crystal & symmetry & theory & remark & enthalpy of mixing ΔH$_{mix}$ from the Imm2 end members Sn$_2$Ge$_3$C and Sn$_2$Ge$_3$Si [meV per atom] \\
\hline
Sn$_4$Ge$_6$SiC & Cm & r2SCAN+rVV10 & doubtful: it includes the strain energy of another functional's geometry & 8.808 \\